Within r2SCAN, orthorhombic Zr2CaTeO8 [Cmmm] is found to have an rms vibrational amplitude of calcium along a single axis at T = 0 K of 0.046 Å, an rms vibrational amplitude of zirconium along a single axis at T = 0 K of 0.034 Å, an rms vibrational amplitude of tellurium along a single axis at T = 0 K of 0.027 Å and an rms vibrational amplitude of oxygen along a single axis at T = 0 K of 0.057 Å. Within r²SCAN+U, tetragonal InFeTeO6 [P4_2nm] is found to have an rms vibrational amplitude of iron along a single axis at T = 0 K of 0.039 Å, an rms vibrational amplitude of indium along a single axis at T = 0 K of 0.032 Å, an rms vibrational amplitude of tellurium along a single axis at T = 0 K of 0.027 Å and an rms vibrational amplitude of oxygen along a single axis at T = 0 K of 0.054 Å. tetragonal PbS2 [I4/mcm] was studied in r2SCAN, where its rms vibrational amplitude of lead along a single axis at T = 0 K equals 0.044 Å and its rms vibrational amplitude of sulfur along a single axis at T = 0 K equals 0.059 Å. Within r2SCAN, orthorhombic Ho2SiO4Se [Pbcm] is found to have an rms vibrational amplitude of holmium along a single axis at T = 0 K of 0.032 Å, an rms vibrational amplitude of silicon along a single axis at T = 0 K of 0.039 Å, an rms vibrational amplitude of oxygen along a single axis at T = 0 K of 0.053 Å and an rms vibrational amplitude of selenium along a single axis at T = 0 K of 0.042 Å. Ca6ZrSe8 [Fm-3m] was studied in r²SCAN+rVV10, where its rms vibrational amplitude of calcium along a single axis at T = 0 K equals 0.052 Å, its rms vibrational amplitude of zirconium along a single axis at T = 0 K equals 0.041 Å and its rms vibrational amplitude of selenium along a single axis at T = 0 K equals 0.043 Å. Within r2SCAN, tetragonal PdO [P42/mmc] is found to have an rms vibrational amplitude of palladium along a single axis at T = 0 K of 0.033 Å and an rms vibrational amplitude of oxygen along a single axis at T = 0 K of 0.050 Å. Within r²SCAN+U, monoclinic TiNa3Cl6 [P2_1/c] is found to have an rms vibrational amplitude of sodium along a single axis at T = 0 K of 0.083 Å, an rms vibrational amplitude of titanium along a single axis at T = 0 K of 0.049 Å and an rms vibrational amplitude of chlorine along a single axis at T = 0 K of 0.065 Å. Within r2SCAN, Nb3Si [I-4] is found to have an rms vibrational amplitude of niobium along a single axis at T = 0 K of 0.035 Å and an rms vibrational amplitude of silicon along a single axis at T = 0 K of 0.046 Å. tetragonal Cs2N3Br [P4/mbm] was studied in r²SCAN+rVV10, where its rms vibrational amplitude of cesium along a single axis at T = 0 K equals 0.050 Å, its rms vibrational amplitude of nitrogen along a single axis at T = 0 K equals 0.078 Å and its rms vibrational amplitude of bromine along a single axis at T = 0 K equals 0.057 Å. Within r²SCAN+U, inverse spinel Al2NiO4 [P4_122] is found to have an rms vibrational amplitude of nickel along a single axis at T = 0 K of 0.036 Å, an rms vibrational amplitude of aluminum along a single axis at T = 0 K of 0.041 Å and an rms vibrational amplitude of oxygen along a single axis at T = 0 K of 0.049 Å. Within r²SCAN+rVV10, tetragonal SnBaF4 [P4/nmm] is found to have an rms vibrational amplitude of barium along a single axis at T = 0 K of 0.040 Å, an rms vibrational amplitude of tin along a single axis at T = 0 K of 0.039 Å and an rms vibrational amplitude of fluorine along a single axis at T = 0 K of 0.072 Å. Within r²SCAN+U, orthorhombic VMnCuO4 [Cmcm] is found to have an rms vibrational amplitude of copper along a single axis at T = 0 K of 0.064 Å, an rms vibrational amplitude of manganese along a single axis at T = 0 K of 0.045 Å, an rms vibrational amplitude of vanadium along a single axis at T = 0 K of 0.039 Å and an rms vibrational amplitude of oxygen along a single axis at T = 0 K of 0.060 Å. monoclinic Zr2Li6O7 [C2/c] was studied in r2SCAN, where its rms vibrational amplitude of lithium along a single axis at T = 0 K equals 0.085 Å, its rms vibrational amplitude of zirconium along a single axis at T = 0 K equals 0.033 Å and its rms vibrational amplitude of oxygen along a single axis at T = 0 K equals 0.060 Å. rhombohedral V3CrGaSe8 [R3m] was studied in r2SCAN, where its rms vibrational amplitude of gallium along a single axis at T = 0 K equals 0.042 Å, its rms vibrational amplitude of chromium along a single axis at T = 0 K equals 0.043 Å, its rms vibrational amplitude of vanadium along a single axis at T = 0 K equals 0.044 Å and its rms vibrational amplitude of selenium along a single axis at T = 0 K equals 0.041 Å. rhombohedral Al2MgS4 [R-3m] was studied in r²SCAN+rVV10, where its rms vibrational amplitude of magnesium along a single axis at T = 0 K equals 0.059 Å, its rms vibrational amplitude of aluminum along a single axis at T = 0 K equals 0.052 Å and its rms vibrational amplitude of sulfur along a single axis at T = 0 K equals 0.052 Å. C15b SnCu4Mg was studied in r2SCAN, where its rms vibrational amplitude of magnesium along a single axis at T = 0 K equals 0.060 Å, its rms vibrational amplitude of copper along a single axis at T = 0 K equals 0.046 Å and its rms vibrational amplitude of tin along a single axis at T = 0 K equals 0.038 Å. MgZnTe2 [I-42d] was studied in r²SCAN+rVV10, where its rms vibrational amplitude of magnesium along a single axis at T = 0 K equals 0.063 Å, its rms vibrational amplitude of zinc along a single axis at T = 0 K equals 0.051 Å and its rms vibrational amplitude of tellurium along a single axis at T = 0 K equals 0.042 Å. YZnSn2 [P4/nmm] was studied in r2SCAN, where its rms vibrational amplitude of yttrium along a single axis at T = 0 K equals 0.041 Å, its rms vibrational amplitude of zinc along a single axis at T = 0 K equals 0.057 Å and its rms vibrational amplitude of tin along a single axis at T = 0 K equals 0.045 Å. Within r2SCAN, tetragonal SnFe2Cu6S8 [P-4m2] is found to have an rms vibrational amplitude of copper along a single axis at T = 0 K of 0.052 Å, an rms vibrational amplitude of iron along a single axis at T = 0 K of 0.044 Å, an rms vibrational amplitude of tin along a single axis at T = 0 K of 0.038 Å and an rms vibrational amplitude of sulfur along a single axis at T = 0 K of 0.050 Å. Zn2Ge2AsP3 [C2] was studied in r2SCAN, where its rms vibrational amplitude of zinc along a single axis at T = 0 K equals 0.046 Å, its rms vibrational amplitude of germanium along a single axis at T = 0 K equals 0.040 Å, its rms vibrational amplitude of arsenic along a single axis at T = 0 K equals 0.040 Å and its rms vibrational amplitude of phosphorus along a single axis at T = 0 K equals 0.047 Å. rhombohedral ScNb3P6O24 [R3] was studied in r2SCAN, where its rms vibrational amplitude of scandium along a single axis at T = 0 K equals 0.041 Å, its rms vibrational amplitude of niobium along a single axis at T = 0 K equals 0.032 Å, its rms vibrational amplitude of phosphorus along a single axis at T = 0 K equals 0.040 Å and its rms vibrational amplitude of oxygen along a single axis at T = 0 K equals 0.062 Å. Within r2SCAN, triclinic PbK4O4 [P-1] is found to have an rms vibrational amplitude of potassium along a single axis at T = 0 K of 0.063 Å, an rms vibrational amplitude of lead along a single axis at T = 0 K of 0.035 Å and an rms vibrational amplitude of oxygen along a single axis at T = 0 K of 0.071 Å. tetragonal ZnCdSe2 [P-4m2] was studied in r²SCAN+rVV10, where its rms vibrational amplitude of cadmium along a single axis at T = 0 K equals 0.046 Å, its rms vibrational amplitude of zinc along a single axis at T = 0 K equals 0.050 Å and its rms vibrational amplitude of selenium along a single axis at T = 0 K equals 0.044 Å. orthorhombic Cd3HgO4 [Pmn2_1] was studied in r2SCAN, where its rms vibrational amplitude of mercury along a single axis at T = 0 K equals 0.043 Å, its rms vibrational amplitude of cadmium along a single axis at T = 0 K equals 0.044 Å and its rms vibrational amplitude of oxygen along a single axis at T = 0 K equals 0.061 Å. Within r²SCAN+U, monoclinic V2S3O12 [C2/c] is found to have an rms vibrational amplitude of vanadium along a single axis at T = 0 K of 0.039 Å, an rms vibrational amplitude of sulfur along a single axis at T = 0 K of 0.040 Å and an rms vibrational amplitude of oxygen along a single axis at T = 0 K of 0.061 Å. hexagonal Ga2La [P6/mmm] was studied in r2SCAN, where its rms vibrational amplitude of lanthanum along a single axis at T = 0 K equals 0.036 Å and its rms vibrational amplitude of gallium along a single axis at T = 0 K equals 0.047 Å. monoclinic GeNb2O6 [Cc] was studied in r2SCAN, where its rms vibrational amplitude of germanium along a single axis at T = 0 K equals 0.042 Å, its rms vibrational amplitude of niobium along a single axis at T = 0 K equals 0.033 Å and its rms vibrational amplitude of oxygen along a single axis at T = 0 K equals 0.057 Å. Within r2SCAN, MgIrF6 [R-3] is found to have an rms vibrational amplitude of magnesium along a single axis at T = 0 K of 0.052 Å, an rms vibrational amplitude of iridium along a single axis at T = 0 K of 0.029 Å and an rms vibrational amplitude of fluorine along a single axis at T = 0 K of 0.063 Å. Zn3CoFe8O16 [P-4m2] was studied in r²SCAN+U, where its rms vibrational amplitude of zinc along a single axis at T = 0 K equals 0.040 Å, its rms vibrational amplitude of cobalt along a single axis at T = 0 K equals 0.040 Å, its rms vibrational amplitude of iron along a single axis at T = 0 K equals 0.039 Å and its rms vibrational amplitude of oxygen along a single axis at T = 0 K equals 0.052 Å. tetragonal Nb2CrO6 [P4_2/mnm] was studied in r²SCAN+U, where its rms vibrational amplitude of chromium along a single axis at T = 0 K equals 0.036 Å, its rms vibrational amplitude of niobium along a single axis at T = 0 K equals 0.034 Å and its rms vibrational amplitude of oxygen along a single axis at T = 0 K equals 0.054 Å. Within r²SCAN+rVV10, BaGd2Te4 [Pnma] is found to have an rms vibrational amplitude of barium along a single axis at T = 0 K of 0.042 Å, an rms vibrational amplitude of gadolinium along a single axis at T = 0 K of 0.038 Å and an rms vibrational amplitude of tellurium along a single axis at T = 0 K of 0.040 Å. Within r2SCAN, hexagonal Ba3BO3P [P6_3/mmc] is found to have an rms vibrational amplitude of barium along a single axis at T = 0 K of 0.040 Å, an rms vibrational amplitude of boron along a single axis at T = 0 K of 0.055 Å, an rms vibrational amplitude of phosphorus along a single axis at T = 0 K of 0.060 Å and an rms vibrational amplitude of oxygen along a single axis at T = 0 K of 0.063 Å.